DFT results

Compound  System  Theory  Remark  Result
amorphous SiO$_{2}$ surface with 4.1 OH groups per nm²  band of the C-C stretch of CH3 bonded to C (mixed with the N-C stretch of CH2 bonded to C and N; the lower in wavenumber of 2 such; 2 modes per cell) at the reacting site after the step O-H* + O-Hf(NEtMe)3* → (O)2Hf(NEtMe)2* + HNEtMe (earlier: Hf(NEtMe)4 binds at O-H and loses NEtMe as HNEtMe), lateral cell size 1.5 nm²  PBEsol  not checked against measurements; one small patch, and a learned potential made the glass; the product may have lower forms; rough, from few k-points  IR band intensity per simulation cell (sum over both field directions parallel to the surface) 64 km/mol
(010) facet of beta-phase Ga$_{2}$O$_{3}$ hydroxylated to 5.8 terminal and 5.8 bridging OH sites per nm²  band of the bend of OH bonded to two Ga (mixed with the Ga-O stretch of OH bonded to Ga; the 6th highest in wavenumber of 6 such; 2 modes per cell), lateral cell size 1.4 nm²  r2SCAN+rVV10  not checked against measurements; noisy force constants  out-of-plane IR intensity per cell 0.1 km/mol
β-Si3N4(0001) with 6.0 OH and 6.0 NH per nm²  band of the umbrella of CH3 bonded to Si (3 modes per cell) at the reacting site after the step O-H* + SiMe3(NMe2) → O-SiMe3* + HNMe2, 1.5 nm² cell  r2SCAN+rVV10  not checked against measurements; the product may have lower forms  out-of-plane IR intensity per cell 15 km/mol
bare Ir(111) surface  band of the C-H stretch of CH bonded to two C, Ir and Pt (2 modes per cell) at the reacting site after the step Pt(MeCp)Me3 → C9H15Pt* + H* (Pt(MeCp)Me3 dissociates at a C-H bond of the ring's methyl), lateral cell size 1.0 nm²  PBEsol  not checked against measurements; the product may have lower forms  out-of-plane IR intensity per cell 0.3 km/mol
Cl:Si(001)-2×1  band of the rock of GeH3 bonded to Ge (2 modes per cell) at the reacting site after the step GeH4(g) + Cl* → GeH3* + HCl(g) (at a surface Ge atom next to Si), lateral cell size 2.4 nm²  rev-vdW-DF2  not checked against measurements; the product may have lower forms  out-of-plane IR intensity per cell 0.2 km/mol
amorphous InGaZnO4 with 6.9 OH per nm²  band of the symmetric N-C stretch of CH2 bonded to C and N (mixed with the C-C stretch of CH3 bonded to C; rock of CH3 bonded to C; the higher in wavenumber of 2 such; one mode per cell) at the reacting site before the step O-H* + O-SiH2(NEt2)* → (O)2SiH2* + HNEt2 (earlier: SiH2(NEt2)2 binds at O-H and loses NEt2 as HNEt2), 1.2 nm² cell  PBEsol  not checked against measurements; one small patch, and a learned potential made the glass; rough, from few k-points  IR band intensity per simulation cell (sum over both field directions parallel to the surface) 32 km/mol
bare Ru(0001)  band of the Ru-C stretch of CH2 bonded to C and three Ru (mixed with the skeletal bend at Ru bonded to C and 9 Ru; one mode per cell) at the reacting site before the step Et* + H* → C2H6 (earlier: C2H6 dissociates at a bond to H), 1.0 nm² cell  r2SCAN+rVV10  not checked against measurements  out-of-plane IR intensity per cell 0.2 km/mol
bare Rh(111) surface  band of the symmetric Co-C stretch of CH bonded to two C and Co (one mode per cell) at the reacting site after the step CoCp(CO)2 → Co(C5H5)(CO)* + CO*, lateral cell size 1.0 nm²  r2SCAN+rVV10  not checked against measurements; the product may have lower forms  out-of-plane IR intensity per cell 0.7 km/mol
bare AlN(10$\bar{1}$0) surface with no adsorbates  band of the antisymmetric N-C stretch of CH3 bonded to N (the highest in wavenumber of 3 such; one mode per cell) at the reacting site after the step Hf(NMe2)4 → Hf(NMe2)3* + NMe2*, lateral cell size 0.9 nm²  PBEsol  not checked against measurements; the product may have lower forms; rough, from few k-points  IR band intensity per simulation cell (sum over both field directions parallel to the surface) 36 km/mol
bare hexagonal La$_{2}$O$_{3}$(0001)  band of the La-O stretch of O bonded to La and Mo (mixed with the antisymmetric La-O stretch of O bonded to three La and Mo; the lower in wavenumber of 2 such; 2 modes per cell) at the reacting site after the step MoO2Cl2 → MoO2Cl* + Cl*, lateral cell size 1.2 nm²  r2SCAN+rVV10  not checked against measurements; the product may have lower forms  out-of-plane IR intensity per cell 2.1 km/mol
bare Mo(110) surface  band of the rock of CH2 bonded to C and three Mo (one mode per cell) at the reacting site before the step Et* → CH2=CH2* + H* (earlier: Et is adsorbed alone), lateral cell size 1.1 nm²  PBEsol  not checked against measurements  out-of-plane IR intensity per cell 0.0 km/mol
hydroxylated monoclinic ZrO2(-111), with 4.5 bridging OH per nm²  band of the bend of OH bonded to Hf and Zr (mixed with the Hf-O stretch of O bonded to Hf and Zr; bend of OH bonded to Zr; the 2nd highest in wavenumber of 3 such; one mode per cell) at the reacting site after the step O-HfCl3* + H2O → O-HfCl2(OH)* + HCl (earlier: HfCl4 binds at O-H and loses Cl as HCl), 1.3 nm² cell  r2SCAN+rVV10  not checked against measurements; the product may have lower forms  out-of-plane IR intensity per cell 130 km/mol